{"compound": "gas-phase ion-pair formation e⁻ + YCl2(NHtBu) → YCl2⁻ + NHtBu⁺ (rearranged) + e⁻", "method": "PBE0-D3(BJ)//ωB97X-D3(BJ)", "remark": "not checked against measurements", "0 K thermochemical limit for the reaction [eV]": 7.57}
{"compound": "reaction H2O* + O* → 2 OH* on Al/Rh-terminated RhAl(110) precovered with 6.9 Al(CH3) per nm²", "system": "1.01 nm² cell", "method": "r2SCAN+rVV10//rev-vdW-DF2", "remark": "the same calculation in rev-vdW-DF2 missed its lab check on clean surfaces' barriers; an adsorbed state may be short-lived; the surface itself rearranges; the layer rearranges into a higher form than its reference, and a lower one may exist", "energy barrier measured from the isolated adsorbed reactants [eV]": 0.62}
{"compound": "third intermediate in the aqueous cleavage of the Si-O bond of Si(OSiH3)3-OH (a cluster model of SiO2) by water (helped by H2PO4⁻)", "system": "3 further explicit waters, etchant at 1 mol/L, associative path; at this point: adduct", "method": "ωB97M-V/SMD//B3LYP-D4", "Wiberg index of the scissile Si–O bond to the leaving group": 0.39, "charge of the central Si in Knizia's intrinsic atomic orbital scheme [e]": 1.87, "partial charge on the leaving oxygen from intrinsic atomic orbital analysis [e]": -0.71}
{"compound": "tungsten (110) surface with half a monolayer of oxygen adsorbed in three-fold hollows in a (2×1) pattern", "system": "reaction Ti(NMe2)4 → Ti(NMe2)3* + NMe2* (dissociative adsorption), 1.13 nm² cell", "method": "r2SCAN+rVV10", "zero-point vibrational energy (ZPVE) correction to the barrier height, measured from the adsorbed state [eV]": -0.03, "zero-point vibrational contribution to the energy of the activated complex, relative to the separated reactants [eV]": 0.02, "change in the pre-reaction adsorption energy on including ZPE [eV]": 0.05, "zero-point vibrational contribution to the energy of reaction, with the separated reactants as the zero of energy and the product as the final state [eV]": 0.03}
{"compound": "tetragonal niobium trialuminide", "space_group": "#139", "system": "D022 structure, in hydrostatic tension", "method": "DFT (PBEsol)", "mean stress σm in hydrostatic tension at 0.8% mean normal strain [GPa]": 3.03, "mean stress σm in hydrostatic tension at 2% mean normal strain [GPa]": 7.01, "mean stress σm in hydrostatic tension at 4% mean normal strain [GPa]": 12.3, "mean stress σm in hydrostatic tension at 6% mean normal strain [GPa]": 16.2, "mean stress σm in hydrostatic tension at 8% mean normal strain [GPa]": 19.0, "mean stress σm in hydrostatic tension at 10% mean normal strain [GPa]": 20.9}
{"compound": "rutile SnO2", "space_group": "P42/mnm", "system": "Zn on Sn's site, charge +2, spin 2, about C2v symmetry, nucleus: Sn with 6 O at 2.04 to 2.07 Å, 4.71 Å from the atom with the most spin, mean of 2 alike", "method": "DD-PBE0 on HSE06 geometries", "remark": "a lower, rearranged state exists; the isotropic part lacks core polarization", "isotropic component of the tin-119 hyperfine tensor [MHz]": 7.07, "¹¹⁹Sn dipolar hyperfine coupling T (A∥ = a_iso + 2T) [MHz]": 0.12}
{"compound": "amorphous In-Ga-Zn oxide (In:Ga:Zn = 3:2:1)", "system": "O atom (of a hydroxyl; neighbours In at 2.23 Å (which has 6 O), In at 2.27 Å (6 O), In at 2.27 Å (6 O); H at 0.972 Å; 0.97 Å from the defect) at interstitial H (charge -1; as a hydroxyl; nearest metals In at 2.6 Å, In at 2.6 Å, Ga at 2.7 Å, In at 2.7 Å and Ga at 3.0 Å)", "method": "HSE06 ΔSCF on r2SCAN geometries", "remark": "a learned potential made the glass; it may ionize in a larger cell; metals trap two of the electrons, and in HSE06 such forms are almost never as stable as charge +1; without the cell's charged background, about 0.2 eV higher per unit of positive charge", "O 1s chemical shift in binding energy, referenced to the average of all O sites in the defect-free film [eV]": 1.25}
{"compound": "the aqueous cleavage of the Si-N bond of Si(NH2)3-N(SiH3)2 (a cluster model of silicon nitride) by water (helped by acetic acid)", "system": "3 further explicit waters, etchant at 1 mol/L, associative path", "method": "LC-ωPBE-D3(BJ)/SMD//B3LYP-D4", "remark": "this method missed its lab check", "complexation free energy at 25 °C (reactant complex minus separated reactants) [kJ/mol]": -4.5, "Gibbs free energy of the first intermediate (adduct) relative to the separated reactants at 25 °C [kJ/mol]": -3.8, "G_rel of intermediate 2 (adduct, 25 °C, reference: reactants at infinite separation) [kJ/mol]": -5.8, "Gibbs energy ΔG of transition state 3 (hydrogen transfer step) with respect to infinitely separated reactants at 25 °C [kJ/mol]": 5.3, "relative Gibbs energy of intermediate 3 (adduct, 25 °C, separated reactants = 0) [kJ/mol]": -0.4, "Gibbs free energy of the fourth transition state (Si-N bond cleavage) relative to the separated reactants at 25 °C [kJ/mol]": 4.1}
{"compound": "amorphous In-Ga-Zn-O (In:Ga:Zn = 2:3:1)", "system": "In atom (bonded to 6 O and 1 H; to 6 O without the defect; 1.97 Å from the defect) at interstitial H (charge -1; as H on metal; nearest metals In at 1.9 Å, In at 2.0 Å, Ga at 3.0 Å, Ga at 3.2 Å and In at 3.4 Å)", "method": "HSE06 on r2SCAN geometries", "remark": "such values missed their lab check, which had only other elements; a learned potential made the glass; the structure isn't a minimum in HSE06; usually not the lowest form at this charge", "¹¹⁵In quadrupolar coupling constant C_Q [MHz]": -303}
{"compound": "gaseous In(iPr-fmd)2", "system": "name: bis(N,N'-diisopropylformamidinato)indium", "method": "G0W0@ωB97X-D3(BJ)//ωB97X-D3(BJ)", "remark": "not checked against measurements", "binding energy of occupied level 7 counted down from the HOMO, degenerate levels counted once [eV]": 10.5, "binding energy of occupied level 8 counted down from the HOMO, degenerate levels counted once [eV]": 11.4, "binding energy of occupied level 9 counted down from the HOMO, degenerate levels counted once [eV]": 11.9, "binding energy of occupied level 10 counted down from the HOMO, degenerate levels counted once [eV]": 12.0, "binding energy of occupied level 11 counted down from the HOMO, degenerate levels counted once [eV]": 12.2, "binding energy of occupied level 12 counted down from the HOMO, degenerate levels counted once [eV]": 12.6}
{"compound": "a regular Al-O bond near the interface of Al2O3 on 4H-SiC(0001)", "system": "1.3 Å into the amorphous Al2O3 from interface 1, the Si face, (0001), of 4H-SiC against Al2O3, total charge 0, reaction: Al-O + H2 → Al-H + H-O", "method": "r2SCAN meta-GGA", "remark": "one path at one site in one model; the bonds that change differ from those named; not checked against measurements", "energy of the reaction-path starting point relative to the neutral site and H2 at infinite separation [eV]": 0.59, "apparent activation energy relative to the separated neutral site and gas-phase H2 [eV]": 1.82, "EFS − E(site⁰) − E(H2, gas) [eV]": 1.47}
{"compound": "V on Ta's site in amorphous Ta50N32O18", "system": "mean over sites", "method": "RPBE on r2SCAN geometries", "remark": "not checked against measurements; a learned potential made the glass; some hops end in hardly any well; sites were chosen for an easy hop of the host's atom", "activation barrier for a jump into an adjacent vacant Ta site [eV]": 1.12}
{"compound": "Ge_i in amorphous W2C", "system": "relaxed from the largest voids, mean over sites", "method": "RPBE on r2SCAN geometries", "remark": "the same calculation in r2SCAN missed its lab check; a learned potential made the glass; an estimate, as the glass settled further at some sites; single hops understate the barrier to diffusion", "dissolution energy at the saddle point of the lowest-barrier hop, relative to bulk Ge [eV]": 3.29}
{"compound": "Zr in place of one Si atom 2.5 Å below the Si-terminated tetragonal WSi2(112) surface", "method": "BEEF-vdW on rescaled rev-vdW-DF2 geometries", "remark": "the same calculation in rev-vdW-DF2 missed its lab check on pure metals; metastable, as a structure with a displaced host atom lies lower", "Zr_Si defect formation energy with chemical potentials from solid Zr and solid Si [eV]": 1.26, "E_segr from a like site at 4.4 Å depth to this site (negative if exothermic) [eV]": -0.20}
{"compound": "interstitial H in amorphous In-Ti oxide (In:Ti = 5:1)", "system": "charge -1, as a hydroxyl whose O is bonded to In at 2.19 Å, In at 2.21 Å, In at 2.58 Å, with the next O 1.55 Å from H", "method": "r2SCAN meta-GGA", "remark": "a learned potential made the glass; this method's wavenumbers just missed their lab check", "O-H stretching vibration wavenumber without anharmonic correction [cm⁻¹]": 3142, "O–H distance [Å]": 0.990, "Bader net charge on hydrogen [e]": 0.59}
{"compound": "cubic carbon", "space_group": "#227", "system": "Hg_C defect, charge -2, atom: C with 3 C at 1.48 Å and 1 Hg at 1.94 Å, 1.9 Å from the defect", "method": "HSE06 ΔSCF on r2SCAN geometries", "remark": "such values missed their lab check; one k-point can split like atoms by about 0.3 eV", "C 1s core-level shift (CLS) referenced to the ideal bulk crystal [eV]": -4.27}
{"compound": "dissociation of adsorbed Si2H6 into adsorbed SiH3SiH2 and H on the Br-covered, Si-terminated Mo3Si(110) surface (7.4 Br nm⁻²)", "system": "1.35 nm² cell", "method": "r2SCAN+rVV10//rev-vdW-DF2", "remark": "not checked against measurements; the layer rearranges into a higher form than its reference, and a lower one may exist; an adsorbed state may be short-lived", "energy change of the surface reaction, each species adsorbed on its own [eV]": 0.13}
{"compound": "homoepitaxial Au adatom at a close-packed step on Au(100)", "method": "r2SCAN+rVV10", "energy change on moving from the terrace to the foot of the step [eV]": -0.195}
{"compound": "diamond-cubic germanium", "system": "H_i-V_Ge complex, at the measured lattice, charge 0, spin 1/2, about Cs symmetry, nucleus: Ge with 3 Ge at 2.46 to 2.48 Å and 1 H at 2.75 Å, with the most spin", "method": "HSE06 hybrid DFT", "remark": "probably depends on the cell's size; sensitive to the k-mesh", "spin density integrated over the atom's Voronoi cell [electrons]": 0.317, "s-projected spin magnetization within the atom's PAW sphere [electrons]": 0.048, "atomic p spin population ρp (PAW sphere) [electrons]": 0.150, "Nd↑ − Nd↓ in the atom's PAW sphere [electrons]": -0.001}
{"compound": "aqueous conversion of [Cu(C9H6NO)(H2O)] (distorted T-shaped, singlet, ligand bound by 1 phenolic O and 1 ring N) to [Cu(C9H7NO)(OH)] (T-shaped, singlet, ligand bound by 1 phenolic OH and 1 ring N, protonated at coordinated phenolic O)", "system": "balanced by liquid water; ligand, in any protonation state: 8-hydroxyquinolinate", "method": "r2SCAN-D4/SMD//B3LYP-D4 with no outer waters", "remark": "not checked against measurements", "standard Gibbs free energy change at 25 °C [kJ/mol]": 10.0}
{"compound": "superlattice of alternating (110) layers of perovskite BaTiO3 and BaSnO3", "system": "1 and 1 cation planes in turn, stress-free, space group P4mm, pseudocubic axes a ≤ b", "method": "r2SCAN+rVV10", "remark": "not checked against measurements", "average Ti polar off-centering along a [Å]": 0.000, "mean Ti polar displacement along the b axis [Å]": 0.000, "average polar displacement of Ti along c [Å]": 0.179, "ionic contribution to the polarization based on formal charges [μC/cm2]": 13.0}
{"compound": "α-Ga2O3 (R-3c) with Sn at 3.12% of the Ga positions and a dopant density of 1.3 × 10²¹ /cm³", "system": "periodic array of neutral dopants, at the undoped r2SCAN lattice, no spin-orbit coupling", "method": "LAK on r2SCAN geometries", "remark": "the same calculation in HSE06 missed its lab check", "optical effective mass of the undoped host in the rigid-band approximation at the same electron concentration [m_e]": 0.438, "unscreened free-carrier plasma energy from rigid filling of the undoped host's conduction bands to the same electron concentration [eV]": 2.02}
{"compound": "isolated Pb atom on substrate-free 1T-PtSe2 single layer with a cross-layer Se vacancy pair on nearest-neighbour top and bottom sites", "method": "r2SCAN+rVV10", "remark": "not checked against measurements; leaving the opening costs more", "ΔE‡ for passage through the sheet, relative to the landing site [eV]": 1.31}
{"compound": "amorphous In-Ga-Zn-O (In:Ga:Zn = 2:1:1)", "system": "12 non-hydroxyl O atoms (those within 4 Å of the defect) at interstitial H (charge +1; as a hydroxyl; nearest metals In at 2.5 Å, In at 2.5 Å, Ga at 2.5 Å, Ga at 2.5 Å and In at 2.9 Å)", "method": "r2SCAN meta-GGA", "remark": "not checked against measurements; a learned potential made the glass; without the cell's charged background, about 0.2 eV higher per unit of positive charge", "average initial-state O 1s core-level binding energy shift relative to the same atoms in the defect-free structure [eV]": 0.11}